DFT results

| formula | symmetry | system | functional | remark | result |
|---|---|---|---|---|---|
| Ca3Co4Ga2 | C2/m, monoclinic | (0 1 0) slab, 8.2 Å thin film | HSE06 | - | density of states within about 0.2 eV of the Fermi level 0.285 states/eV per atom; spin polarisation near the Fermi level 42.29 %; largest spin moment on one atom 1.966 μB |
| TiCuAl | I4mm, tetragonal | substitutional Au impurity at the Cu site, on 1 of 9 sublattice sites | optB88-vdW | - | density of states within about 0.4 eV of the Fermi level 0.694 states/eV per atom |
| Sc6Te2Se | C2/m, monoclinic | (0 1 0) slab, 7.6 Å thin film | r2SCAN | - | surface energy 1.15 J/m² |
| CsCuCoS2 | I-4m2 | - | r2SCAN | - | calculated band gap 0.00 eV |
| Li2HgSnS3Te | Cm, monoclinic | - | PBEsol | - | density 4.745 g/cm³; mean distance to the nearest neighbour 2.463 Å; lattice constant a 8.346 Å; lattice constant b 8.111 Å; lattice constant c 7.075 Å; β of the conventional cell 125.5 ° |
| LaRhGa | - | (10-10) film, about 12 Å thick (on the ordered crystal's own axes), with Y for the outermost La | HSE12s | - | density of states within about 0.2 eV of the Fermi level 0.599 states/eV per atom |
| rhenium(VI) oxide | P6/mmm, hexagonal | (10-10) slab, 6.2 Å thin film | HSE12s+SOC | - | density of states within about 0.2 eV of the Fermi level 0.164 states/eV per atom |
| WMnNi2 | I4/mmm, tetragonal | (1 0 0) slab, 3.5 Å thin film | r2SCAN | - | calculated band gap 0.00 eV |
| In3Ga3STe5 | Cm, monoclinic | - | rVV10 | - | volume 32.3 Å³ per atom |
| Hf3TiS2Se6 | C2, monoclinic | - | PET-OMAD-S+D3(BJ) (machine-learned potential) | - | volume 21.1 Å³ per atom |
| Sn3S4Se2 | R3 | - | LDA | doubtful: it includes the strain energy of another functional's geometry | energy of formation -0.43 eV per atom |
| V5Mo7 | C2/m, monoclinic | - | HSE06 | doubtful: it includes the strain energy of another functional's geometry | energy of formation -0.13 eV per atom |
| K2MnH6 | Fm-3m | (110) surface, 8.6 Å film | LDA | - | electron affinity 3.74 eV |
| NaLiTe | P4/nmm, tetragonal | (1 0 0) slab, 13.4 Å thin film | r²SCAN+rVV10 | - | electron affinity 2.25 eV |
| TaNbMoP3 | P3m1, trigonal | substitutional W impurity at the Ta site, on 1 of 4 sublattice sites | r2SCAN | - | lattice constant a 3.290 Å; lattice constant c 9.768 Å; mean distance from the doped site to its 6 nearest neighbours 2.492 Å; change in volume per atom -0.776 % |
| CuMn2Sn2 | Pmma, orthorhombic | - | optB86b-vdW | - | density of states within about 0.4 eV of the Fermi level 0.681 states/eV per atom; spin polarisation near the Fermi level -19.63 %; largest spin moment on one atom 2.780 μB |